Relaxed structures from a DFT study of V on Si's site at the C core of the Frank partial of vacancy type in SiC (P63mc)

They can include metastable forms and reference structures, such as a clean host or a free molecule. Learned potentials proposed many of the starting structures, and made any amorphous part.

The defect in the dipole's cell (C360Si359V, net moment 1 μB), relaxed in r2SCAN:
720
Lattice="15.9459 -19.0004 0.0069 16.0182 19.0004 0.1043 0 0 12.3107" pbc="T T T"
C 15.935 -9.073 0.031
Si 19.473 -8.434 0.049
C 21.252 -8.996 0.052
C 14.193 -6.486 0.05
C 19.479 -6.546 0.071
Si 15.979 -5.928 0.068
Si 21.234 -5.865 0.074
C 16.025 -4.057 0.104
C 21.25 -3.999 0.094
C 10.698 -3.709 0.066
Si 17.789 -3.436 0.109
Si 12.533 -3.323 0.103
C 17.865 -1.563 0.148
Si 21.355 -0.914 0.149
C 9.023 2.931 0.101
Si 10.735 3.755 0.138
Si 21.249 3.989 0.145
Si 16.032 4.058 0.148
C 10.701 5.619 0.108
Si 7.125 5.751 0.062
C 21.277 5.85 0.106
C 16.012 5.931 0.12
Si 12.462 6.382 0.113
Si 17.772 6.571 0.113
C 7.129 7.658 0.063
C 12.472 8.26 0.093
C 17.769 8.463 0.09
Si 10.663 8.686 0.083
Si 15.993 9.079 0.09
C 10.664 10.567 0.064
C 12.649 -1.491 0.186
Si 16.123 -0.932 0.158
Si 10.927 -0.824 0.206
C 16.118 0.933 0.188
C 10.995 0.962 0.234
Si 14.379 1.553 0.197
Si 19.537 1.551 0.219
C 14.294 3.413 0.155
C 19.493 3.421 0.153
C 21.274 0.916 0.302
V 9.008 0.937 0.492
Si 6.389 0.217 1.294
C 25.259 0.46 1.346
C 7.989 -3.335 1.433
C 2.63 -2.903 1.449
Si 4.46 -2.312 1.429
C 4.508 -0.359 1.359
Si 0.794 0.323 1.429
C 16.789 -16.754 1.473
C 18.623 -14.203 1.523
C 13.235 -14.038 1.502
Si 15.034 -13.488 1.515
Si 20.413 -13.522 1.549
C 15.043 -11.57 1.544
C 9.732 -11.099 1.519
Si 13.287 -10.822 1.537
C 7.944 -8.39 1.505
Si 11.513 -8.147 1.54
C 6.16 -5.683 1.483
Si 7.966 -5.237 1.473
Si 24.226 -1.103 1.539
C 30.896 -0.306 1.54
Si 27.187 0.531 1.48
C 6.384 2.272 1.486
Si 2.673 2.876 1.474
C 20.404 -11.59 1.575
Si 18.61 -10.997 1.563
C 18.598 -9.097 1.581
C 13.265 -8.929 1.555
C 23.925 -8.745 1.6
Si 16.829 -8.456 1.577
Si 22.118 -8.305 1.596
C 16.842 -6.567 1.603
C 22.117 -6.436 1.61
C 11.516 -6.264 1.558
Si 18.608 -5.936 1.613
Si 13.335 -5.826 1.59
Si 23.864 -5.71 1.6
C 18.643 -4.063 1.641
C 13.388 -3.976 1.635
C 23.842 -3.89 1.597
Si 15.173 -3.413 1.646
Si 20.393 -3.404 1.641
Si 9.804 -3.011 1.606
Si 25.496 -2.975 1.592
C 29.11 -2.932 1.567
C 27.368 2.521 1.563
Si 29.19 3.026 1.577
Si 8.074 3.325 1.624
Si 23.879 3.799 1.577
C 8.035 5.233 1.618
C 23.934 5.646 1.589
Si 25.756 6.003 1.602
Si 9.786 6.104 1.638
Si 20.416 6.507 1.643
C 9.8 7.987 1.625
Si 7.984 8.377 1.604
C 15.125 8.424 1.633
C 20.418 8.389 1.622
Si 23.995 8.721 1.61
Si 13.331 8.944 1.629
Si 18.656 9.075 1.625
C 13.32 10.844 1.607
C 18.641 10.974 1.606
Si 11.511 11.301 1.601
Si 22.2 11.409 1.605
Si 16.858 11.633 1.604
C 11.496 13.216 1.589
C 16.841 13.556 1.584
Si 13.217 14.089 1.581
Si 18.638 14.171 1.58
Si 14.973 16.755 1.556
C 15.259 -1.549 1.692
C 20.486 -1.543 1.682
Si 13.527 -0.907 1.715
Si 18.726 -0.936 1.691
C 13.54 0.933 1.74
C 18.692 0.928 1.747
Si 16.953 1.563 1.725
C 11.679 3.331 1.693
C 16.896 3.44 1.69
C 22.094 3.359 1.688
Si 13.409 3.992 1.688
Si 18.641 4.055 1.687
C 13.374 5.845 1.658
C 18.642 5.931 1.656
Si 15.127 6.537 1.655
C 9.871 -1.159 1.779
Si 11.786 1.514 1.769
Si 22.167 1.513 1.88
C 8.647 -0.162 2.213
C 7.227 -0.644 2.706
Si 24.479 1.275 2.832
Si 7.147 -2.561 2.939
Si 3.569 0.302 2.929
C 14.044 -16.692 3.006
Si 15.878 -16.099 3.016
C 15.917 -14.173 3.049
Si 12.384 -13.298 3.045
Si 8.847 -7.854 3.045
C 8.83 -5.955 3.027
Si 5.3 -4.967 3.014
C 5.322 -3.035 2.981
C 1.721 -0.327 2.959
C 28.061 -0.269 3.041
C 3.597 2.233 3.004
Si 5.42 2.901 3.036
Si 17.717 -13.557 3.064
C 17.719 -11.638 3.094
C 12.385 -11.384 3.072
Si 15.944 -10.969 3.088
Si 21.266 -10.885 3.122
Si 10.638 -10.57 3.062
C 15.935 -9.073 3.109
C 21.252 -8.996 3.129
C 10.6 -8.679 3.072
Si 14.177 -8.364 3.101
Si 19.473 -8.434 3.126
Si 24.799 -8.039 3.14
C 14.193 -6.485 3.126
C 19.479 -6.546 3.148
C 24.799 -6.168 3.138
Si 15.979 -5.928 3.144
Si 10.656 -5.569 3.096
Si 26.521 -5.266 3.134
C 10.698 -3.701 3.143
Si 22.989 -3.316 3.135
C 26.492 -3.336 3.128
Si 28.158 -2.333 3.101
C 23.153 -1.419 3.11
Si 29.963 0.356 3.075
C 24.7 3.092 3.094
Si 26.545 3.324 3.112
C 5.391 4.866 3.08
C 26.603 5.247 3.137
Si 7.123 5.75 3.144
Si 23.076 6.328 3.14
C 7.129 7.657 3.142
C 23.077 8.202 3.148
C 10.664 10.566 3.142
C 21.302 10.842 3.146
C 15.975 10.982 3.147
Si 14.175 11.553 3.142
Si 19.534 11.579 3.144
C 14.147 13.495 3.123
C 19.519 13.495 3.124
Si 15.928 14.187 3.12
C 15.903 16.117 3.098
Si 17.727 16.748 3.089
Si 21.234 -5.865 3.152
C 16.025 -4.057 3.178
C 21.251 -3.999 3.171
Si 17.789 -3.436 3.185
Si 12.538 -3.329 3.178
C 17.864 -1.563 3.223
Si 16.122 -0.933 3.231
Si 21.355 -0.914 3.226
C 8.994 2.874 3.2
C 14.293 3.413 3.232
C 19.493 3.421 3.23
Si 10.739 3.752 3.223
Si 21.249 3.989 3.223
Si 16.032 4.057 3.225
C 10.692 5.611 3.189
C 21.277 5.85 3.183
C 16.012 5.931 3.198
Si 12.461 6.378 3.192
Si 17.771 6.57 3.191
C 12.47 8.257 3.172
C 17.769 8.463 3.168
Si 10.662 8.685 3.162
Si 21.321 8.952 3.157
Si 15.993 9.078 3.167
C 12.662 -1.502 3.254
Si 10.944 -0.857 3.289
C 11.021 0.927 3.35
C 16.114 0.932 3.261
Si 14.374 1.553 3.269
Si 19.537 1.551 3.296
C 21.274 0.916 3.379
Si 9.205 1.031 3.505
Si 6.328 0.195 4.338
C 4.479 -0.372 4.441
C 25.259 0.46 4.424
C 16.787 -16.755 4.55
C 7.99 -3.335 4.506
C 2.62 -2.909 4.529
Si 4.445 -2.322 4.508
Si 0.791 0.322 4.508
C 18.622 -14.203 4.6
C 13.235 -14.038 4.579
Si 15.034 -13.489 4.592
Si 20.411 -13.522 4.627
C 15.043 -11.57 4.621
C 9.732 -11.1 4.597
Si 18.609 -10.997 4.64
Si 13.287 -10.822 4.615
C 13.265 -8.929 4.632
C 7.944 -8.39 4.583
Si 11.513 -8.146 4.617
C 11.516 -6.263 4.634
C 6.16 -5.684 4.56
Si 7.966 -5.236 4.552
C 29.109 -2.933 4.645
Si 24.226 -1.103 4.616
C 30.894 -0.307 4.618
Si 27.187 0.531 4.557
C 6.352 2.273 4.565
C 27.368 2.52 4.641
Si 2.67 2.875 4.551
Si 14.971 16.754 4.635
C 20.403 -11.59 4.651
C 18.598 -9.097 4.659
C 23.925 -8.745 4.678
Si 16.829 -8.456 4.654
Si 22.118 -8.305 4.673
C 16.842 -6.567 4.68
C 22.116 -6.437 4.687
Si 18.608 -5.936 4.69
Si 13.336 -5.829 4.667
Si 23.864 -5.71 4.678
C 18.643 -4.063 4.717
C 13.391 -3.979 4.711
C 23.842 -3.89 4.675
Si 15.176 -3.415 4.723
Si 20.393 -3.404 4.718
Si 9.807 -3.01 4.689
Si 25.496 -2.976 4.67
Si 29.19 3.026 4.654
Si 8.04 3.31 4.713
Si 23.879 3.799 4.654
C 8.032 5.221 4.696
C 23.934 5.645 4.667
C 13.374 5.844 4.736
C 18.642 5.931 4.734
Si 25.756 6.002 4.68
Si 9.78 6.101 4.72
Si 15.127 6.537 4.733
Si 20.416 6.506 4.72
C 9.798 7.985 4.703
Si 7.984 8.377 4.682
C 15.125 8.424 4.711
C 20.418 8.388 4.701
Si 23.995 8.721 4.688
Si 13.331 8.943 4.706
Si 18.655 9.074 4.704
C 13.32 10.843 4.685
C 18.64 10.972 4.687
Si 11.511 11.3 4.679
Si 22.2 11.408 4.683
Si 16.857 11.631 4.683
C 11.496 13.216 4.667
C 16.838 13.553 4.663
Si 13.217 14.089 4.659
Si 18.633 14.166 4.658
C 15.265 -1.551 4.767
C 20.486 -1.543 4.758
Si 13.535 -0.912 4.789
Si 18.726 -0.937 4.766
C 13.559 0.929 4.82
C 18.692 0.928 4.823
Si 16.953 1.563 4.799
C 11.681 3.325 4.773
C 16.896 3.439 4.767
C 22.094 3.358 4.766
Si 13.412 3.992 4.766
Si 18.642 4.055 4.765
C 9.932 -1.175 4.873
Si 11.819 1.51 4.864
Si 22.166 1.513 4.957
C 8.754 -0.074 5.163
C 7.276 -0.566 5.723
Si 24.479 1.274 5.909
Si 7.174 -2.519 5.998
C 1.717 -0.328 6.04
Si 3.562 0.299 6.009
C 14.044 -16.692 6.085
Si 15.878 -16.099 6.095
C 15.917 -14.174 6.127
Si 17.716 -13.558 6.142
Si 12.384 -13.298 6.123
C 12.385 -11.384 6.149
Si 10.638 -10.57 6.139
C 10.601 -8.679 6.149
Si 8.847 -7.853 6.122
C 8.831 -5.955 6.105
Si 5.309 -4.955 6.091
C 5.341 -3.012 6.056
C 28.061 -0.269 6.12
C 3.59 2.233 6.084
Si 5.408 2.903 6.111
C 17.719 -11.638 6.172
Si 15.944 -10.969 6.166
Si 21.266 -10.885 6.199
C 15.935 -9.074 6.186
C 21.252 -8.996 6.207
Si 14.178 -8.365 6.178
Si 19.473 -8.434 6.204
Si 24.799 -8.038 6.218
C 14.194 -6.487 6.203
C 19.479 -6.546 6.226
C 24.799 -6.168 6.216
Si 15.98 -5.928 6.222
Si 21.234 -5.865 6.229
Si 10.659 -5.572 6.173
Si 26.521 -5.266 6.212
C 21.25 -3.999 6.249
C 10.705 -3.708 6.22
Si 22.989 -3.316 6.213
C 26.492 -3.336 6.206
Si 28.158 -2.333 6.179
C 23.152 -1.419 6.187
Si 29.963 0.356 6.154
C 24.7 3.092 6.172
Si 26.545 3.324 6.19
C 5.387 4.869 6.159
C 26.603 5.247 6.214
Si 7.12 5.749 6.221
Si 23.076 6.328 6.217
C 7.128 7.656 6.218
C 23.078 8.202 6.225
C 12.47 8.256 6.249
C 17.769 8.462 6.247
Si 10.661 8.684 6.239
Si 21.322 8.953 6.236
Si 15.993 9.078 6.245
C 10.664 10.566 6.219
C 21.303 10.843 6.225
C 15.974 10.981 6.225
Si 14.175 11.553 6.22
Si 19.537 11.583 6.221
C 14.146 13.495 6.201
C 19.525 13.502 6.201
Si 15.927 14.187 6.198
C 15.901 16.116 6.178
Si 17.724 16.747 6.169
C 16.027 -4.058 6.256
Si 17.791 -3.437 6.262
Si 12.544 -3.334 6.255
C 17.868 -1.564 6.3
C 12.685 -1.508 6.334
Si 16.127 -0.934 6.308
Si 21.354 -0.914 6.304
C 16.123 0.931 6.338
Si 14.388 1.552 6.348
C 8.992 2.868 6.276
C 14.296 3.412 6.309
C 19.493 3.421 6.308
Si 10.738 3.75 6.301
Si 21.249 3.988 6.3
Si 16.034 4.057 6.302
C 10.692 5.609 6.266
C 21.277 5.849 6.261
C 16.012 5.931 6.275
Si 12.461 6.378 6.27
Si 17.772 6.57 6.269
Si 10.974 -0.864 6.375
C 11.045 0.924 6.433
Si 19.537 1.55 6.373
C 21.274 0.916 6.456
Si 9.227 1.029 6.568
Si 6.36 0.228 7.396
C 4.497 -0.36 7.512
C 25.259 0.46 7.501
C 16.787 -16.754 7.63
C 6.164 -5.678 7.637
Si 7.969 -5.228 7.626
C 7.997 -3.321 7.576
C 2.628 -2.903 7.606
Si 4.456 -2.309 7.583
Si 0.794 0.323 7.589
Si 27.187 0.531 7.635
C 6.355 2.285 7.641
Si 2.67 2.875 7.631
C 18.621 -14.203 7.678
C 13.236 -14.038 7.657
Si 15.034 -13.489 7.67
Si 20.41 -13.52 7.705
C 15.044 -11.57 7.699
C 20.403 -11.589 7.73
C 9.732 -11.099 7.675
Si 18.609 -10.997 7.718
Si 13.288 -10.822 7.692
C 18.597 -9.096 7.736
C 13.266 -8.93 7.71
Si 16.829 -8.456 7.732
C 7.945 -8.389 7.66
Si 11.514 -8.149 7.694
C 11.519 -6.268 7.71
Si 13.338 -5.831 7.745
Si 25.495 -2.975 7.748
C 29.11 -2.932 7.723
Si 24.225 -1.103 7.694
C 30.896 -0.306 7.698
C 27.368 2.521 7.719
Si 29.19 3.026 7.733
Si 23.879 3.799 7.732
C 23.934 5.646 7.744
C 11.496 13.216 7.744
C 16.841 13.555 7.74
Si 13.217 14.089 7.737
Si 18.638 14.172 7.735
Si 14.972 16.755 7.714
C 23.925 -8.744 7.755
Si 22.118 -8.305 7.751
C 16.841 -6.566 7.758
C 22.116 -6.436 7.765
Si 18.607 -5.936 7.768
Si 23.864 -5.71 7.755
C 18.642 -4.063 7.796
C 13.396 -3.983 7.788
C 23.842 -3.89 7.753
Si 15.18 -3.417 7.801
Si 20.393 -3.404 7.796
Si 9.817 -3.01 7.762
C 15.277 -1.553 7.846
C 20.486 -1.544 7.837
Si 18.726 -0.937 7.846
Si 8.043 3.313 7.788
C 11.685 3.327 7.849
C 16.897 3.439 7.845
C 22.093 3.358 7.844
Si 13.415 3.994 7.843
Si 18.642 4.055 7.842
C 8.032 5.223 7.771
C 13.375 5.845 7.813
C 18.643 5.931 7.812
Si 25.756 6.003 7.758
Si 9.78 6.103 7.797
Si 15.128 6.538 7.81
Si 20.416 6.507 7.798
C 9.798 7.986 7.78
Si 7.983 8.378 7.758
C 15.125 8.424 7.788
C 20.418 8.389 7.778
Si 23.995 8.721 7.766
Si 13.331 8.944 7.784
Si 18.656 9.076 7.781
C 13.32 10.844 7.762
C 18.642 10.975 7.764
Si 11.511 11.301 7.756
Si 22.202 11.412 7.76
Si 16.858 11.633 7.76
C 9.947 -1.176 7.943
Si 13.552 -0.913 7.867
C 13.574 0.929 7.897
C 18.694 0.927 7.902
Si 11.839 1.513 7.941
Si 16.956 1.562 7.879
Si 22.166 1.513 8.035
C 8.767 -0.063 8.209
C 7.287 -0.555 8.787
Si 24.479 1.275 8.987
C 5.348 -3.005 9.131
Si 7.182 -2.511 9.069
C 1.731 -0.325 9.12
Si 3.585 0.304 9.087
C 14.044 -16.692 9.163
Si 15.878 -16.098 9.173
C 15.917 -14.173 9.205
Si 17.717 -13.557 9.221
Si 12.384 -13.297 9.201
C 12.385 -11.384 9.227
Si 15.944 -10.969 9.244
Si 10.638 -10.569 9.217
C 10.601 -8.678 9.227
Si 8.846 -7.851 9.199
C 8.832 -5.951 9.181
Si 10.662 -5.577 9.248
Si 5.313 -4.95 9.168
C 28.061 -0.269 9.197
Si 29.963 0.356 9.232
C 3.597 2.236 9.163
Si 5.416 2.909 9.188
C 24.699 3.092 9.249
C 5.388 4.872 9.237
Si 17.732 16.751 9.247
C 17.719 -11.638 9.25
Si 21.265 -10.883 9.277
C 15.935 -9.073 9.264
C 21.251 -8.995 9.285
Si 14.178 -8.364 9.257
Si 19.472 -8.434 9.282
Si 24.799 -8.038 9.295
C 14.193 -6.485 9.284
C 19.478 -6.545 9.304
C 24.799 -6.167 9.293
Si 15.979 -5.928 9.301
Si 21.234 -5.865 9.307
Si 26.521 -5.266 9.29
C 16.025 -4.057 9.337
C 21.25 -3.998 9.327
C 10.712 -3.717 9.29
Si 17.79 -3.437 9.342
Si 12.55 -3.336 9.331
Si 22.989 -3.316 9.291
C 26.492 -3.336 9.284
Si 28.158 -2.332 9.257
C 23.152 -1.42 9.265
C 9.001 2.874 9.348
Si 26.545 3.325 9.268
C 26.603 5.247 9.292
C 10.693 5.613 9.342
Si 7.12 5.755 9.295
C 21.277 5.85 9.339
Si 23.075 6.328 9.295
Si 12.462 6.38 9.347
Si 17.773 6.571 9.347
C 7.127 7.661 9.293
C 23.078 8.202 9.303
C 12.47 8.258 9.327
C 17.77 8.464 9.324
Si 10.662 8.686 9.316
Si 21.322 8.954 9.313
Si 15.993 9.08 9.323
C 10.664 10.567 9.297
C 21.304 10.845 9.302
C 15.975 10.983 9.303
Si 14.175 11.554 9.297
Si 19.539 11.585 9.299
C 14.148 13.496 9.279
C 19.529 13.506 9.278
Si 15.93 14.189 9.276
C 15.906 16.119 9.255
C 17.867 -1.564 9.382
C 12.698 -1.512 9.407
Si 10.996 -0.867 9.437
Si 16.126 -0.934 9.391
Si 21.355 -0.914 9.382
C 16.125 0.931 9.419
Si 14.39 1.553 9.43
C 14.298 3.413 9.386
C 19.493 3.421 9.386
Si 10.744 3.756 9.377
Si 21.249 3.989 9.378
Si 16.035 4.058 9.38
C 16.014 5.932 9.353
C 11.063 0.921 9.497
C 21.274 0.916 9.535
Si 19.537 1.55 9.452
Si 9.255 1.042 9.624
Si 6.398 0.253 10.486
C 4.528 -0.356 10.598
C 25.259 0.46 10.579
C 16.79 -16.753 10.707
C 13.235 -14.038 10.735
Si 15.034 -13.488 10.748
C 7.945 -8.389 10.737
C 6.165 -5.676 10.714
Si 7.969 -5.226 10.704
C 8.001 -3.317 10.655
C 2.636 -2.899 10.684
Si 4.469 -2.305 10.661
Si 0.797 0.324 10.664
Si 27.186 0.531 10.713
C 6.372 2.291 10.718
Si 2.673 2.877 10.708
C 18.623 -14.202 10.756
Si 20.413 -13.521 10.784
C 15.043 -11.57 10.777
C 20.404 -11.59 10.808
C 9.732 -11.099 10.752
Si 18.61 -10.997 10.796
Si 13.287 -10.822 10.77
C 18.598 -9.097 10.814
C 13.266 -8.93 10.788
C 23.924 -8.744 10.833
Si 16.829 -8.456 10.81
Si 22.118 -8.304 10.829
Si 11.514 -8.147 10.773
C 16.842 -6.566 10.836
C 22.116 -6.436 10.843
C 11.517 -6.265 10.791
Si 18.607 -5.936 10.846
Si 13.335 -5.828 10.826
Si 23.864 -5.71 10.833
C 23.842 -3.89 10.83
Si 9.827 -3.03 10.827
Si 25.496 -2.975 10.825
C 29.111 -2.932 10.801
Si 24.226 -1.103 10.772
C 30.898 -0.305 10.774
C 27.367 2.521 10.796
Si 29.19 3.026 10.81
Si 23.879 3.799 10.81
C 8.031 5.236 10.84
C 23.934 5.646 10.822
Si 25.756 6.003 10.835
Si 7.983 8.378 10.836
Si 23.995 8.722 10.843
C 13.32 10.845 10.84
C 18.643 10.977 10.841
Si 11.511 11.301 10.834
Si 22.202 11.413 10.838
Si 16.859 11.634 10.838
C 11.496 13.217 10.822
C 16.844 13.558 10.818
Si 13.218 14.09 10.814
Si 18.642 14.175 10.813
Si 14.974 16.756 10.79
C 18.642 -4.063 10.874
C 13.39 -3.976 10.873
Si 15.175 -3.414 10.882
Si 20.393 -3.404 10.874
C 15.264 -1.55 10.93
C 20.486 -1.543 10.915
Si 18.726 -0.937 10.925
Si 8.069 3.326 10.868
C 11.688 3.335 10.921
C 16.896 3.439 10.924
C 22.094 3.359 10.921
Si 13.415 3.995 10.92
Si 18.642 4.055 10.921
C 13.377 5.847 10.89
C 18.642 5.931 10.889
Si 9.783 6.106 10.875
Si 15.129 6.539 10.887
Si 20.416 6.507 10.876
C 9.799 7.989 10.857
C 15.126 8.425 10.865
C 20.418 8.389 10.855
Si 13.332 8.945 10.862
Si 18.656 9.077 10.859
C 9.965 -1.205 10.982
Si 13.535 -0.907 10.954
C 13.566 0.933 10.975
C 18.693 0.928 10.981
Si 11.823 1.521 11.017
Si 16.955 1.563 10.96
Si 22.166 1.513 11.113
C 8.836 -0.127 11.185
C 7.389 -0.524 11.893
Si 24.479 1.275 12.065
C 14.044 -16.691 12.24
Si 5.318 -4.948 12.246
C 5.361 -2.996 12.21
Si 7.205 -2.517 12.167
C 1.73 -0.325 12.193
Si 3.583 0.305 12.162
C 3.601 2.235 12.24
Si 15.878 -16.098 12.25
C 15.917 -14.173 12.282
Si 17.717 -13.557 12.298
Si 12.384 -13.297 12.278
C 17.719 -11.638 12.328
C 12.385 -11.384 12.305
Si 15.944 -10.969 12.321
Si 10.638 -10.569 12.295
C 10.6 -8.678 12.305
Si 14.177 -8.364 12.335
Si 8.846 -7.853 12.277
C 8.829 -5.954 12.259
Si 10.657 -5.574 12.33
Si 28.158 -2.332 12.334
C 23.152 -1.419 12.343
C 28.061 -0.269 12.274
Si 29.963 0.356 12.308
Si 5.423 2.901 12.264
C 24.699 3.092 12.327
Si 26.545 3.325 12.345
C 5.393 4.866 12.317
C 15.906 16.119 12.332
Si 17.732 16.751 12.323
Si 21.267 -10.884 12.355
Si 24.799 -8.039 12.373
C 24.799 -6.168 12.371
Si 26.521 -5.266 12.367
Si 22.989 -3.316 12.369
C 26.492 -3.336 12.361
C 26.603 5.247 12.37
Si 23.076 6.328 12.373
C 23.078 8.202 12.38
Si 21.322 8.953 12.39
C 21.304 10.844 12.378
C 15.975 10.983 12.38
Si 14.175 11.554 12.375
Si 19.54 11.586 12.376
C 14.148 13.496 12.356
C 19.532 13.509 12.356
Si 15.93 14.189 12.352
